First-principles data

Mo2CoS4 [C2/m], +2% biaxial strain in the (010) plane by GGA-PBE → density of states within about 0.2 eV of the Fermi energy 0.477 states/eV per atom, strain energy per atom 8.427 meV atom⁻¹, ⟨σ_∥⟩ (tension positive) 4.331 GPa